Calculated properties

With r²SCAN+rVV10, we obtain for Hf4AsSnN2 (P-6m2, #187) (using the Hf4AuSnN2 cell parameters) an electronic density of states near the Fermi level (within about 0.2 eV) of 0.371 states/eV per atom. Calculations on YMnSi (P4/nmm) with DFT-r2SCAN yield an electronic density of states near the Fermi level (within about 0.2 eV) of 0.459 states/eV per atom, a spin polarisation in the vicinity of the Fermi level of -69.48 % and a maximum spin magnetic moment on a single atom of 2.593 μ_B. With DFT-PBEsol, we obtain for Ti4NO (P2/m, #10) an electronic density of states near the Fermi level (within about 0.2 eV) of 0.733 states/eV per atom, a G_H of 96.99 GPa, an E_VRH of 249.2 GPa, a Voigt-Reuss-Hill Poisson ratio ν_VRH of 0.285, a longitudinal sound velocity v_l (polycrystalline) of 7.936 km s⁻¹ and an aggregate shear-wave velocity V_S of 4.354 km s⁻¹. Calculations on Rh2PtGa (P4/mmm) (on the lattice of Rh2PtSn) with DFT-HSE06 yield an electronic density of states near the Fermi level (within about 0.2 eV) of 0.525 states/eV per atom and a ⟨v_F⟩ of 5.773 10⁵ m/s. Calculations on CaAu3SnGe (P-6m2) with DFT-HSE06 yield an electronic density of states near the Fermi level (within about 0.2 eV) of 0.371 states/eV per atom, an elastic stiffness coefficient c11 of 59.41 GPa, an elastic stiffness coefficient c12 of 86.03 GPa, an elastic stiffness coefficient c13 of 61.92 GPa, an elastic stiffness coefficient c33 of 149.5 GPa and an elastic stiffness coefficient c44 of -4.38 GPa. With TASK, we obtain for FeRh2In intermetallic (P4/mmm, #123) (P = 9 GPa) an electronic density of states near the Fermi level (within about 0.2 eV) of 0.561 states/eV per atom, a ⟨v_F⟩ of 3.357 10⁵ m/s, a spin polarisation in the vicinity of the Fermi level of -47.03 % and a maximum spin magnetic moment on a single atom of 3.563 μ_B. With r²SCAN+SOC, we obtain for MgRuPtAl intermetallic (F-43m, #216) an electronic density of states near the Fermi level (within about 0.2 eV) of 0.297 states/eV per atom and a ⟨v_F⟩ of 8.097 10⁵ m/s. Calculations on LiZn2GaPb (I-4m2) with AM05 yield an electronic density of states near the Fermi level (within about 0.2 eV) of 0.338 states/eV per atom. With r²SCAN+rVV10, we obtain for Hf2SSe2Te (P3m1, #156) (using the Ge2SSe2Te cell parameters) an electronic density of states near the Fermi level (within about 0.2 eV) of 0.228 states/eV per atom. Calculations on TaNbCo intermetallic (Fmmm, #69) with DFT-HSE06 yield an electronic density of states near the Fermi level (within about 0.2 eV) of 0.605 states/eV per atom. With DFT (LDA), we obtain for AuSnBi intermetallic (F-43m, #216) (remark: doubtful) an electronic density of states near the Fermi level (within about 0.2 eV) of 0.400 states/eV per atom. Calculations on ZrNi4Au intermetallic (F-43m, #216) with r²SCAN-L yield an electronic density of states near the Fermi level (within about 0.2 eV) of 0.639 states/eV per atom. With DFT-PBEsol, we obtain for gamma-molybdenum monocarbide (+2% (10-10) biaxial strain) an electronic density of states near the Fermi level (within about 0.2 eV) of 0.221 states/eV per atom, a ⟨v_F⟩ of 5.385 10⁵ m/s, an energy difference ΔE with respect to the unstrained lattice of 19.70 meV/atom and an avg. in-plane stress (+ = tension) of 15.13 GPa. With SCAN+rVV10, we obtain for LaAgCuAl3 (P-6m2) an electronic density of states near the Fermi level (within about 0.2 eV) of 0.285 states/eV per atom. With r²SCAN+D3(BJ)-ATM, we obtain for Nb5Mo3 (P4/mmm) (-2% biaxial strain in the (100) plane) an electronic density of states near the Fermi level (within about 0.2 eV) of 0.718 states/eV per atom, an energy difference ΔE with respect to the unstrained lattice of 18.33 meV/atom and an avg. in-plane stress (+ = tension) of -8.720 GPa. With DFT (LDA), we obtain for Mg2Ga intermetallic (P4/nmm, #129) (using the Mg2Si cell parameters) an electronic density of states near the Fermi level (within about 0.2 eV) of 0.379 states/eV per atom.